Computed values

Calculations on YBi3Cr4O12 (space group Pm) with r²SCAN+U and HSE06 yield a frequency ω of the strongest infrared-active mode of 425 cm^-1, an absolute infrared intensity of the most intense band of 1716 km/mol, a total infrared absorption intensity of 21734 km/mol and a highest polar longitudinal optical phonon frequency of 681 cm^-1.